{"formula": "CaLa2Pt3Bi4", "sg": "I-42d", "xc": "r2SCAN meta-GGA", "formation energy per atom [eV/atom]": -0.92}
{"formula": "AsLi₂Na", "sg": "Fm3̄m, No. 225", "xc": "r2SCAN+rVV10", "formation energy per atom [eV/atom]": -0.71}
{"formula": "BiIO", "sg": "R3̄m, No. 166", "xc": "r2SCAN+rVV10", "formation energy per atom [eV/atom]": -0.97}
{"formula": "Sr2GaGeN", "sg": "P21/m", "xc": "r2SCAN meta-GGA", "formation energy per atom [eV/atom]": -0.81}
{"formula": "B₂Ce₂Ir₅", "sg": "R3̄m, No. 166", "xc": "r2SCAN meta-GGA", "formation energy per atom [eV/atom]": -0.81}
{"formula": "Cs5AuSe2", "sg": "P4/nmm", "xc": "r2SCAN+rVV10", "formation energy per atom [eV/atom]": -1.04}
{"formula": "CeIrGe", "sg": "I41md", "xc": "r2SCAN meta-GGA", "formation energy per atom [eV/atom]": -0.89}
{"formula": "CdSb₄Te₇", "sg": "P3̄m1, No. 164", "xc": "optB86b-vdW", "formation energy per atom [eV/atom]": -0.15}
{"formula": "H₂MnO₇P₂", "sg": "C2/c, No. 15", "xc": "r2SCAN+U", "formation energy per atom [eV/atom]": -2.12}
{"formula": "B₂CuOs₅Ta₂", "sg": "P4/mbm, No. 127", "xc": "DFT (PBE)", "formation energy per atom [eV/atom]": -0.23}
{"formula": "Al₅Fe₂", "sg": "C2/m, No. 12", "case": "spin-restricted", "xc": "r2SCAN meta-GGA", "formation energy per atom [eV/atom]": -0.15, "observed": "Al5Fe2 (Cmcm): formation enthalpy = -178 kJ/mol (298 K, reaction of elemental powders, possibly incomplete, DSC reaction synthesis)"}
{"formula": "Ta2Fe3Ni", "sg": "P63/mmc", "xc": "r2SCAN meta-GGA", "formation energy per atom [eV/atom]": -0.12}
{"formula": "Au₅Cs₄Na", "sg": "Amm2, No. 38", "xc": "r2SCAN meta-GGA", "formation energy per atom [eV/atom]": -0.29}
{"formula": "Mn₂Na₁₄O₉", "sg": "P3̄, No. 147", "xc": "r2SCAN meta-GGA", "formation energy per atom [eV/atom]": -1.48}
{"formula": "CrO", "sg": "C2, No. 5", "xc": "r2SCAN+U", "formation energy per atom [eV/atom]": -1.75}
{"formula": "CRe₂Tc", "sg": "P6̄m2, No. 187", "xc": "DFT (PBE)", "formation energy per atom [eV/atom]": -0.02}
{"formula": "Co₄Cs₃O₈", "sg": "P4̄, No. 81", "xc": "r2SCAN+U", "formation energy per atom [eV/atom]": -1.30}
{"formula": "In₅NaSe₈", "sg": "F4̄3m, No. 216", "xc": "r2SCAN+rVV10", "formation energy per atom [eV/atom]": -0.74}
{"formula": "Tl3O3F", "sg": "Pm", "xc": "r2SCAN+rVV10", "formation energy per atom [eV/atom]": -1.01}
{"formula": "Na3VCl6", "sg": "P-31c", "xc": "DFT (PBE)", "formation energy per atom [eV/atom]": -1.62}
{"formula": "CaO₂", "sg": "Cmce, No. 64", "xc": "r2SCAN meta-GGA", "formation energy per atom [eV/atom]": -2.13, "observed": "CaO2 (I4/mmm): formation enthalpy = -652.7 kJ/mol, or -2.255 eV/atom (298 K)"}
{"formula": "Co", "sg": "P63/mmc", "xc": "DFT (PBE)", "formation energy per atom [eV/atom]": 0.01, "observed": "Co (β, fcc, Fm-3m): formation enthalpy = 0.11 kcal/mol (298 K, relative to α hexagonal Co)"}
{"formula": "CsTaTe3", "sg": "P63/mmc", "xc": "r2SCAN meta-GGA", "formation energy per atom [eV/atom]": -0.75}
{"formula": "F₆RuTi", "sg": "R3̄, No. 148", "xc": "r2SCAN meta-GGA", "formation energy per atom [eV/atom]": -2.82}